Computed values

r2SCAN+rVV10 gives a single Mo adatom on Cu(111) with Ir in a quarter of its top layer (remark: this method missed its lab check on metal adatoms; the adatom is metastable, as it's lower once it enters or rearranges the surface; the added element's arrangement is assumed) an adatom adsorption energy, E_ads = E(slab+atom) − E(slab) − E(atom) of -3.383 eV.

r2SCAN+rVV10 predicts that pseudomorphic Hf on monolayer WSe2 (3 monolayers) has an electron work function of 4.29 eV, a min. distance, first deposited layer to substrate selenium atoms of 2.75 Å, an abs(μ_spin) per atom (Hirshfeld, top layer) of 0.82 μB and a d-band center of the topmost atomic layer (E_F = 0) of 1.72 eV.

PBE0-D3(BJ)/SMD//B3LYP-D4 gives the reaction H2O2 + Al(OH)2(NHAl(OH)2(H2O))(H2O) → Al(OH)2(OOH)(H2O) + Al(OH)2(NH2)(H2O) in water (1 M undissociated species in pure water, implicit solvent only) (remark: checked against only a few measurements) a Gibbs free energy of reaction at 25 °C of -11.0 kJ mol⁻¹.

PBE0-D3(BJ)/SMD//B3LYP-D4 gives the aqueous cleavage of the Si-O bond of Si(OSiH3)F2-OSiH3 (a cluster model of SiO2) by water (helped by NH3) (3 further explicit waters, etchant at 1 mol/L, associative path) (remark: this method missed its lab check) a complexation free energy at 25 °C (reactant complex minus separated reactants) of 33.3 kJ mol⁻¹, an activation free energy ΔG‡ from the isolated reactants to TS1 at 25 °C (H transfer with formation of the Si-O bond) of 41.7 kJ mol⁻¹, a Gibbs free energy of the intermediate (adduct) relative to the separated reactants at 25 °C of -11.8 kJ mol⁻¹, a Gibbs free energy of TS2 (Si–O bond cleavage) relative to the separated reactants at 25 °C of 42.7 kJ mol⁻¹ and a Gibbs energy ΔG of the post-reactive complex relative to the reactants at infinite separation (25 °C) of -5.7 kJ mol⁻¹.

HSE06 on r2SCAN geometries gives a Ga atom (with a share of the trapped electrons; neighbours O at 1.95, 1.95, 2.04 and 2.05 Å; nearest metal Ga at 2.42 Å; 2.61 Å from the defect) at interstitial H (charge -1; as a hydroxyl; nearest metals Ga at 2.6 Å, Ga at 2.6 Å, Ga at 2.8 Å, Ga at 2.9 Å and Ga at 3.1 Å) in amorphous Ga2O3 (remark: such values missed their lab check; a learned potential made the glass; metals trap two of the electrons, and in HSE06 such forms are almost never as stable as charge +1; includes a lasting rearrangement of the glass; the sign means little, as η is near 1) a NQCC C_Q for Ga-71 of -21.9 MHz and a quadrupole asymmetry parameter η of 0.97.

LAK on r2SCAN geometries gives an O atom (neighbours Zn at 1.95 Å (which has 4 O), Zn at 1.96 Å (4 O), In at 2.07 Å (4 O); 2.32 Å from the defect) at an O vacancy (charge +1; the missing O was bonded to 1 In, 1 Ga and 2 Zn; nearest metals Ga at 1.8 Å, Zn at 1.9 Å, In at 2.5 Å, Zn at 2.8 Å and Ga at 3.6 Å) in a-InGaZnO4 model prepared by cooling at 3 K/ps (remark: not checked against measurements; a learned potential made the glass; it may ionize in a larger cell; this form is never the stable one in HSE06) a ¹⁷O Fermi contact term of -81.0 MHz, a ¹⁷O hyperfine principal value (smallest in magnitude) of -68.0 MHz, a ¹⁷O hyperfine tensor eigenvalue of second-largest magnitude of -69.0 MHz and an oxygen-17 principal hyperfine parameter A of largest magnitude of -106 MHz.

RPBE on rescaled rev-vdW-DF2 geometries predicts that a single B-for-Si substitution 0.6 Å under the mixed Co–Si termination of CoSi(100) (remark: the same calculation in rev-vdW-DF2 missed its lab check on pure metals; the clean slab may be magnetic) has a reaction energy of B-for-Si substitution by BH3 gas, with 3/2 H2(g) and solid Si as by-products of 0.84 eV.

LAK on r2SCAN geometries predicts that a Zn atom (bonded to 4 O at 1.96 to 2.08 Å) in amorphous multicomponent oxide with In, Ga and Zn cations in a mole ratio of 4:2:3 (sample 5, generated by quenching, no defect introduced) (remark: such values missed their lab check; a learned potential made the glass) has an electric quadrupole interaction constant C_Q(⁶⁷Zn) of -19.8 MHz.